V2AlC in contact with GaN(0001); DFT-r2SCAN; interfacial energy γ: 0.98 J m-2
Y5Si3 in contact with 4H-SiC(0001); DFT-r2SCAN; interfacial energy γ: 1.47 J m-2